DFT results

| Compound | System | Theory | Remark | Initial-state Si 2p binding energy shift due to the defect, for a single atom 2.9 Å from the defect centre [eV] | Initial-state O 1s binding energy shift due to the defect, for a single atom 2.9 Å from the defect centre [eV] | Initial-state Si 2p binding energy shift due to the defect, for a single atom 3.0 Å from the defect centre [eV] | Initial-state O 1s binding energy shift due to the defect, for a single atom 3.4 Å from the defect centre [eV] | Initial-state Si 2p binding energy shift due to the defect, for a single atom 3.6 Å from the defect centre [eV] | Initial-state O 1s binding energy shift due to the defect, for a single atom 3.7 Å from the defect centre [eV] |
|---|---|---|---|---|---|---|---|---|---|
| SiO$_2$ layer on the (001) surface of silicon | regular Si-Si bond with added H (charge -1; 0.3 Å into the amorphous SiO2 from the interface; nearest its centre are Si at 1.4 Å, Si at 1.8 Å and O at 1.9 Å) in a stack | PBEsol on HSE06 geometries | atoms' shifts narrowly missed their lab check; one small model of the interface; the passivant doesn't stay bonded at the defect | -0.82 | -0.35 | -0.26 | -0.27 | -0.35 | -0.90 |